α-cristobalite SiO2(101) with 4.9 NH2 per nm², etch step (*O)2SiF2 + HF(g) → (*O)SiF3 + *OH (HF breaking the Si-O back bond, with a neighbouring group of the surface as the proton's relay; once the site has reacted with 1 HF), 1.63 nm² cell | HSE06-D3(BJ)//r2SCAN+rVV10 (remark: not checked against measurements; the surface is metastable, as it has a lower form) | E$_{ads}$ of the reactant (negative if bound): -0.61 eV | energy of reaction (infinitely separated reactants to product): -0.40 eV